Calculated properties

| Formula | Space group | Method | Remark | Result |
|---|---|---|---|---|
| Si(CN2)2 | #224 | DFT-r2SCAN | has imaginary modes | most negative vibrational frequency of the lattice -65 cm⁻¹; phonon cut-off frequency ν_max 2478 cm⁻¹ |
| BaCuSeF | P4/nmm | DFT-r2SCAN | has imaginary modes | most negative vibrational frequency of the lattice -9 cm⁻¹; phonon cut-off frequency ν_max 355 cm⁻¹; highest Γ-point LO phonon wavenumber 355 cm⁻¹ |
| K3CaHP2O8 | #12 | DFT-r2SCAN | has imaginary modes | most negative vibrational frequency of the lattice -576 cm⁻¹; phonon cut-off frequency ν_max 1535 cm⁻¹; highest Γ-point LO phonon wavenumber 1535 cm⁻¹ |
| tetragonal Pr2NiO4 | #139 | r2SCAN+U | has imaginary modes | most negative vibrational frequency of the lattice -116 cm⁻¹; phonon cut-off frequency ν_max 757 cm⁻¹; highest Γ-point LO phonon wavenumber 737 cm⁻¹ |
| BiCu(PO4)2 | #11 | DFT-r2SCAN | has imaginary modes | most negative vibrational frequency of the lattice -141 cm⁻¹ |
| SrAs2S4 | #9 | r2SCAN+rVV10 | has imaginary modes | most negative vibrational frequency of the lattice -20 cm⁻¹; phonon cut-off frequency ν_max 402 cm⁻¹; highest Γ-point LO phonon wavenumber 402 cm⁻¹ |
| InTa3O9 | P21/m | DFT-r2SCAN | has imaginary modes | most negative vibrational frequency of the lattice -36 cm⁻¹; phonon cut-off frequency ν_max 967 cm⁻¹ |
| elpasolite-type (NH4)2NaFeF6 | - | r2SCAN+U | has imaginary modes | most negative vibrational frequency of the lattice -331 cm⁻¹; phonon cut-off frequency ν_max 3525 cm⁻¹; highest Γ-point LO phonon wavenumber 3525 cm⁻¹ |
| ordered GeTe0.8Se0.2 | #12 | r2SCAN+rVV10 | has imaginary modes | most negative vibrational frequency of the lattice -109 cm⁻¹ |
| Bi2InCrO6 | #14 | r2SCAN+U | has imaginary modes | most negative vibrational frequency of the lattice -27 cm⁻¹; phonon cut-off frequency ν_max 615 cm⁻¹ |
| Mn5FeGe3 | P63/mcm | DFT-r2SCAN | has imaginary modes | most negative vibrational frequency of the lattice -40 cm⁻¹; phonon cut-off frequency ν_max 298 cm⁻¹ |
| Bi2CoFeO6 | #99 | r2SCAN+U | has imaginary modes | most negative vibrational frequency of the lattice -31 cm⁻¹; phonon cut-off frequency ν_max 746 cm⁻¹; highest Γ-point LO phonon wavenumber 745 cm⁻¹ |
| Tl2BaSnTe4 | #121 | r2SCAN+rVV10 | has imaginary modes | most negative vibrational frequency of the lattice -16 cm⁻¹; phonon cut-off frequency ν_max 176 cm⁻¹; highest Γ-point LO phonon wavenumber 176 cm⁻¹ |
| K2AuTaS4 | #70 | r2SCAN+rVV10 | has imaginary modes | most negative vibrational frequency of the lattice -13 cm⁻¹; phonon cut-off frequency ν_max 430 cm⁻¹ |
| CaLaFeO4 | #107 | r2SCAN+U | has imaginary modes | most negative vibrational frequency of the lattice -124 cm⁻¹; phonon cut-off frequency ν_max 774 cm⁻¹; highest Γ-point LO phonon wavenumber 734 cm⁻¹ |
| Sr8P5F | #82 | r2SCAN+rVV10 | has imaginary modes | most negative vibrational frequency of the lattice -90 cm⁻¹; phonon cut-off frequency ν_max 301 cm⁻¹; highest Γ-point LO phonon wavenumber 301 cm⁻¹ |
| Ba3Ca2(PO4)3F | #176 | DFT-r2SCAN | has imaginary modes | most negative vibrational frequency of the lattice -84 cm⁻¹; phonon cut-off frequency ν_max 1115 cm⁻¹; highest Γ-point LO phonon wavenumber 1115 cm⁻¹ |
| LaZn3As3 | #194 | DFT-r2SCAN | has imaginary modes | most negative vibrational frequency of the lattice -27 cm⁻¹; phonon cut-off frequency ν_max 257 cm⁻¹; highest Γ-point LO phonon wavenumber 257 cm⁻¹ |
| KCdZnCl5 | #15 | r2SCAN+rVV10 | has imaginary modes | most negative vibrational frequency of the lattice -27 cm⁻¹; phonon cut-off frequency ν_max 329 cm⁻¹ |
| LuYO3 | #62 | DFT-r2SCAN | has imaginary modes | most negative vibrational frequency of the lattice -63 cm⁻¹; phonon cut-off frequency ν_max 657 cm⁻¹ |
| cubic elpasolite Rb2NaHoF6 | - | DFT-r2SCAN | has imaginary modes | most negative vibrational frequency of the lattice -37 cm⁻¹; phonon cut-off frequency ν_max 512 cm⁻¹ |
| Cs3FeS3 | #64 | r2SCAN+rVV10 | has imaginary modes | most negative vibrational frequency of the lattice -10 cm⁻¹; phonon cut-off frequency ν_max 370 cm⁻¹; highest Γ-point LO phonon wavenumber 370 cm⁻¹ |
| CaTiO3 | #63 | DFT-r2SCAN | has imaginary modes | most negative vibrational frequency of the lattice -118 cm⁻¹; phonon cut-off frequency ν_max 834 cm⁻¹ |
| Sb2TeS2 | R3m | r2SCAN+rVV10 | has imaginary modes | most negative vibrational frequency of the lattice -47 cm⁻¹; phonon cut-off frequency ν_max 256 cm⁻¹; highest Γ-point LO phonon wavenumber 254 cm⁻¹ |